First-principles data

RPBE ΔSCF on r²SCAN+rVV10 geometries gives a surface Ru atom (bonded to 6 Al and 4 Ru, and to F and Si of the adsorbate; level with the adsorbate-free surface's top heavy atom) beside intact adsorbed SiF4 on pristine RuAl(110) (at a coverage of 1.00/nm²) (remark: its lab check passed, but had no case like this; partly dissociated, with a bond stretched by over 18%; at best metastable, as a reacted form is lower) a Ru 3d5/2 binding energy shift relative to the substrate peak of -0.11 eV.